Computed values

With a learned potential, harmonic, on a structure that the potential relaxed and DFT didn't, we obtain for SeO$_{2}$ [P2$_{1}$2$_{1}$2$_{1}$] a lowest zone-center optical phonon frequency (MLIP, imaginary shown as negative) of 48 1/cm, an ω$_{max}$(Γ) (MLIP, no LO-TO splitting) of 993 1/cm, a lowest phonon frequency at cell-doubling wavevectors from a machine-learning potential (negative if imaginary) of 34 1/cm, a wavenumber of the largest imaginary mode from a machine-learned force field (written as negative, 0 if absent) of 0 1/cm, an upper limit of the phonon spectrum predicted by an ML potential of 1007 1/cm and a ⟨ω$_{ph}$⟩ (ML potential) of 372 1/cm.